DFT results

At the r²SCAN+U level, CaVF$_6$ (space group P-1) shows an elastic stiffness constant C$_{44}$ of 29.0 GPa, an elastic stiffness constant C$_{55}$ of 27.1 GPa, an elastic stiffness constant C$_{66}$ of 18.3 GPa, an elastic stiffness constant C$_{14}$ of -14.5 GPa, an elastic stiffness constant C$_{15}$ of 7.4 GPa and an elastic stiffness constant C$_{16}$ of 0.5 GPa.

According to DFT-r2SCAN, Y$_4$RuAu (space group C2/c) has an elastic stiffness constant C$_{44}$ of 24.4 GPa, an elastic stiffness constant C$_{55}$ of 27.0 GPa, an elastic stiffness constant C$_{66}$ of 21.6 GPa, an elastic stiffness constant C$_{15}$ of 1.5 GPa, an elastic stiffness constant C$_{25}$ of -2.0 GPa and an elastic stiffness constant C$_{35}$ of -10.4 GPa.

At the DFT-r2SCAN level, Hf$_5$TiN$_5$ (space group C2/m) shows an elastic stiffness constant C$_{11}$ of 450 GPa, an elastic stiffness constant C$_{12}$ of 156 GPa, an elastic stiffness constant C$_{13}$ of 154 GPa, an elastic stiffness constant C$_{22}$ of 424 GPa, an elastic stiffness constant C$_{23}$ of 140 GPa and an elastic stiffness constant C$_{33}$ of 450 GPa.

According to DFT-r2SCAN, Y$_2$Ni$_4$As$_3$P (space group P-4m2) has an elastic stiffness constant C$_{11}$ of 199 GPa, an elastic stiffness constant C$_{12}$ of 101 GPa, an elastic stiffness constant C$_{13}$ of 106 GPa, an elastic stiffness constant C$_{33}$ of 220 GPa, an elastic stiffness constant C$_{44}$ of 62.9 GPa and an elastic stiffness constant C$_{66}$ of 42.1 GPa.